DFT results

1. C12H20Cl2PtS2 (P21/c): r2SCAN+rVV10 quadrupole coupling size (Cl) 44.4 MHz, highest NQR line (Cl) 22.3 MHz
2. MgMnAu4Al2 (R-3m): r²SCAN quadrupole coupling size (Al) 0.336 MHz, highest NQR line (Al) 0.101 MHz
3. antiperovskite Mn$_3$IrN: r²SCAN quadrupole coupling size (N) 0.061 MHz, highest NQR line (N) 0.046 MHz
4. Rb$_2$CaSnBr$_6$ (P2$_1$/c): r2SCAN+rVV10 quadrupole coupling size (Ca) 0.358 MHz, highest NQR line (Ca) 0.074 MHz, field gradient Vzz (Sn) 1.08 ×10²¹ V/m², field gradient's asymmetry (Sn) 0.44
5. Sr$_3$Ca$_3$SnS$_8$ (R$\bar{3}$m): r2SCAN+rVV10 quadrupole coupling size (Ca) 1.13 MHz, highest NQR line (Ca) 0.233 MHz, field gradient Vzz (Sn) 0.52 ×10²¹ V/m², field gradient's asymmetry (Sn) 0.00
6. Sr$_3$ZnGe$_2$O$_8$ (P$\bar{3}$m1): r²SCAN quadrupole coupling size (Ge) 36.5 MHz, highest NQR line (Ge) 6.09 MHz
7. ScNiIn2 (I4/mmm): r²SCAN quadrupole coupling size (Ni) 0.866 MHz, highest NQR line (Ni) 0.433 MHz
8. K$_2$InCl$_5$·H$_2$O (Pnma): r²SCAN quadrupole coupling size (In) 17.6 MHz, highest NQR line (In) 2.93 MHz, field gradient Vzz (O) -15.2 ×10²¹ V/m², field gradient's asymmetry (O) 0.55, quadrupole coupling size (O) 9.43 MHz, highest NQR line (O) 2.69 MHz